DFT results

1. Mg1 O8 S2 Sr1 in R-3, no. 148: PET-MAD-S 1.6+D3(BJ) (machine-learned potential) lowest q = 0 optical phonon frequency ν_opt (minus sign if imaginary) 108.3 cm-1, average lattice thermal conductivity at room temperature 2.550 W/mK, lattice thermal conductivity perpendicular to the c axis at room temperature 2.816 W/mK, κ_ph ∥ c at room temperature 2.018 W/mK, average κ_L at room temperature (isotopically pure) 2.562 W/mK